Calculated properties

According to DFT (PBEsol), B1 PbS (-1.2% uniaxial strain along [001]) has a strain energy of 1.773 meV/atom and a uniaxial tensile stress (negative in compression) of -1.885 GPa.

At the DFT (PBEsol) level, orthorhombic Hf4CN3 (Cmmm) (+1.5% uniaxial strain along [010]) (remark: doubtful) shows a strain energy of 4.402 meV/atom.

According to non-SCC DFTB (tight binding), alpha-quartz SiO2 (P3_221) (+1.2% biaxial strain in the (0001) plane) has a strain energy of 0.822 meV/atom and a ⟨σ∥⟩ (tension positive) of 0.869 GPa.

According to DFT (PBEsol), rock salt LiH (-1% biaxial strain in the (001) plane) has a strain energy of 0.493 meV/atom and a ⟨σ∥⟩ (tension positive) of -1.033 GPa.

At the MACE-MPA-0 (machine-learned potential) level, tetragonal Co9NbTaTi (P4mm) (+1.6% biaxial strain in the (100) plane) shows a strain energy of 5.045 meV/atom and a ⟨σ∥⟩ (tension positive) of 4.009 GPa.

At the revPBE level, tetragonal PbSnS2 (P4/mmm) (+4.5% shear strain between [110] and [001]) shows a strain energy of 3.385 meV/atom and a shearing stress of 0.897 GPa.

According to DFT (PBE), tetragonal MoGeSi (I4mm) (+1% biaxial strain in the (001) plane) has a strain energy of 3.470 meV/atom and a ⟨σ∥⟩ (tension positive) of 3.986 GPa.

At the PET-OMat-S (machine-learned potential) level, Mn2SSe (P3m1) (+1.6% biaxial strain in the (10-10) plane) (remark: not the ground state) shows a strain energy of 3.048 meV/atom and a ⟨σ∥⟩ (tension positive) of 1.244 GPa.

At the DFT-LDA level, delafossite InCuO2 (R-3m) (-3% uniaxial strain along [0001]) shows a strain energy of 9.966 meV/atom.

At the DFT (PBE) level, orthorhombic Sc4YN5 (Immm) (-3% biaxial strain in the (100) plane, other dimensions held) shows a strain energy of 35.34 meV/atom and a ⟨σ∥⟩ (tension positive) of -16.23 GPa.

According to PET-OMat-S (machine-learned potential), orthorhombic Fe3Mn2 (Fmmm) (-2.4% uniaxial strain along [010]) has a strain energy of 4.079 meV/atom and a uniaxial tensile stress (negative in compression) of -4.685 GPa.

At the SevenNet-0+D3(BJ) (machine-learned potential) level, orthorhombic GaSBr (Pmmn) (-2.4% uniaxial strain along [010]) shows a strain energy of 2.125 meV/atom and a uniaxial tensile stress (negative in compression) of -1.175 GPa.

According to PBE+D3(BJ), hexagonal Ga2TeS (P-6m2) (+0.75% biaxial strain in the (0001) plane) has a strain energy of 0.755 meV/atom and a ⟨σ∥⟩ (tension positive) of 0.729 GPa.

According to PBE+D3, trigonal Se (P3_121) (+2% uniaxial strain along [0001], other dimensions held) has a strain energy of 2.648 meV/atom and a uniaxial tensile stress (negative in compression) of 1.719 GPa.

According to DFT (PBEsol), monoclinic GaInO3 (C2/m) (+1.6% biaxial strain in the (001) plane, other dimensions held) has a strain energy of 5.951 meV/atom and a ⟨σ∥⟩ (tension positive) of 5.063 GPa.

At the DFT (PBEsol) level, Sn2GeSiO8 (Cmmm) (+2.4% uniaxial strain along [001], other dimensions held) shows a strain energy of 7.917 meV/atom and a uniaxial tensile stress (negative in compression) of 10.33 GPa.

According to rigid-ion Morse (force field), kyanite (Al2SiO5) (P-1) (-1.5% uniaxial strain along [001]) has a strain energy of 1.613 meV/atom and a uniaxial tensile stress (negative in compression) of -3.834 GPa.

At the PBE+D3(BJ) level, trigonal Pt4SSe4Te3 (P3m1) (+1.5% biaxial strain in the (0001) plane, other dimensions held) shows a strain energy of 6.782 meV/atom and a ⟨σ∥⟩ (tension positive) of 3.370 GPa.

According to rigid-ion Morse (force field), orthorhombic SnSi3O8 (Pmm2) (-2% uniaxial strain along [001]) has a strain energy of 5.074 meV/atom and a uniaxial tensile stress (negative in compression) of -9.056 GPa.

According to MACE-MPA-0+D3(BJ) (machine-learned potential), LiNbO3 (C2/m) (+2% biaxial strain in the (001) plane) has a strain energy of 6.768 meV/atom and a ⟨σ∥⟩ (tension positive) of 4.422 GPa.

At the GFN1-xTB (tight binding) level, w-BN (P63mc) (-2.25% biaxial strain in the (0001) plane) shows a strain energy of 20.97 meV/atom and a ⟨σ∥⟩ (tension positive) of -26.49 GPa.

At the SevenNet-l3i5 (machine-learned potential) level, a free-standing 2D crystal of WTaSe4 (+2% uniaxial strain in its plane, at right angles to a shortest lattice vector, other dimensions held) shows a strain energy of 3.386 meV/atom and an in-plane uniaxial stress (+ tensile, − compressive) of 1.609 N/m.

According to WC, NiS (Fm-3m) (+0.5% biaxial strain in the (001) plane) (remark: doubtful: it includes the strain energy of another functional's geometry) has a strain energy of 0.162 meV/atom.

According to PET-OMat-S (machine-learned potential), orthorhombic In2TeS (Ima2) (+4.5% shear strain between [100] and [010]) has a strain energy of 0.886 meV/atom and a shearing stress of 0.359 GPa.

At the MACE-MPA-0 (machine-learned potential) level, tetragonal InSc2N3 (P4/mmm) (+4.5% uniaxial strain along [001]) shows a strain energy of 16.29 meV/atom and a uniaxial tensile stress (negative in compression) of 8.653 GPa.

According to GFN1-xTB (tight binding), WMo3Se8 (P-6m2) (-1% uniaxial strain along [1-100]) has a strain energy of 0.845 meV/atom and a uniaxial tensile stress (negative in compression) of -1.386 GPa.

At the PET-OMat-S (machine-learned potential) level, hexagonal SnRu3YSi (P-6m2) (+3.6% biaxial strain in the (0001) plane) shows a strain energy of 26.74 meV/atom and a ⟨σ∥⟩ (tension positive) of 5.916 GPa.

At the GFN1-xTB (tight binding) level, orthorhombic Ni3CoSi8 (Cmmm) (+0.8% uniaxial strain along [010]) shows a strain energy of 0.027 meV/atom and a uniaxial tensile stress (negative in compression) of 0.172 GPa.

According to MACE-MPA-0 (machine-learned potential), TaMn2 (P63/mmc) (-2% biaxial strain in the (10-10) plane) has a strain energy of 9.197 meV/atom and a ⟨σ∥⟩ (tension positive) of -5.880 GPa.

According to PET-OMat-S (machine-learned potential), In5P3As2 (R3m) (+2.4% biaxial strain in the (0001) plane) has a strain energy of 11.01 meV/atom and a ⟨σ∥⟩ (tension positive) of 2.577 GPa.

At the PET-OMat-S (machine-learned potential) level, Cd4SSe2Te (P3m1) (-1.5% biaxial strain in the (0001) plane) shows a strain energy of 3.243 meV/atom and a ⟨σ∥⟩ (tension positive) of -1.162 GPa.

According to DFT (PBEsol), Ba2LaCu3O7 (Pmmm) (-3% biaxial strain in the (001) plane) (remark: doubtful) has a strain energy of 23.10 meV/atom.